Compound	Space group	Theory	Computed E$_g$ (direct) [eV]	Computed band-gap energy (incl. SOC) [eV]
Ac$_2$NiNpO$_8$	#2	r2SCAN+U	1.00	0.82